When W₂Os₄GaSn (P4/mmm, no. 123) is calculated with PET-OMAD-S (machine-learned potential), the energy of mixing from WOs2Ga and WOs2Sn in the P4/mmm structure is 11.17 meV/atom.